First-principles data

When In3 Ir2 Mg3 Rh1 (P6̄2m) is calculated with DFT (LDA), the ΔEf is -0.30 eV/atom. When LaCuTe2 (Pmma) is calculated with DFT-PBEsol, the ΔEf is -0.80 eV/atom. When La2O2ClI (P4mm) is calculated with DFT-r2SCAN, the ΔEf is -3.35 eV/atom. When Al5B2P2Sb5 (R3m) is calculated with DFT-r2SCAN, the ΔEf is 0.03 eV/atom. We ran DFT (LDA) on Br6 In1 Li2 Rb1 (R3̄) (remark: doubtful: it includes the strain energy of another functional's geometry) and found that its ΔEf is -1.58 eV/atom. We ran DFT-r2SCAN on Ga4 In1 P4 Sb1 (Cm) and found that its ΔEf is -0.40 eV/atom. When Au4 Bi4 Si1 Sn1 (Pm) is calculated with DFT-HSE06, the ΔEf is 0.08 eV/atom. We ran PET-OMat-S (machine-learned potential) on Ba1 Ca2 Pt1 Y1 (P4/mmm) and found that its ΔEf is -0.45 eV/atom.